formula; case; functional; remark; vertical level above valence band (charge 0 to -1) [eV]; vertical level below conduction band (charge 0 to -1) [eV]; vertical level above valence band (charge -1 to -2) [eV]; vertical level below conduction band (charge -1 to -2) [eV]
amorphous HfSiO4; Ni on Si's site, mean over sites; DFT-HSE06; "this method missed its lab check; a learned potential made the glass"; 3.03; 2.91; 4.27; 1.67